Calculated properties

Compound & Space group & Case & Functional & Magnetization M [μ_B/atom] \\
\hline
TaPb$_2$FeO$_6$ & Fm$\bar{3}$m & - & RPBE & 0.50 \\
Cu$_2$CeSiGe & I4mm & - & DFT-PBEsol & 0.05 \\
Cr3CoS4Br4 & - & sheet & DFT-PBEsol & 0.75 \\
TaVTe$_4$ & P2/m & - & MS2 & 0.27 \\
VPtSi & - & (110) film, about 8 Å thick (on the ordered crystal's own axes), with Zr for the outermost Si & DFT-PBEsol & 0.33 \\
FeNi & P$\bar{6}$m2 & (11$\bar{2}$0)-oriented surface, 8.6 Å thin film & optB88-vdW & 1.67 \\
VHfO$_4$ & P$\bar{4}$2$_1$m & (100)-oriented surface, 9.3 Å thin film & WC & 0.17 \\
MnCoSr$_2$O$_5$ & P4/mmm & - & LDA+U & 0.75 \\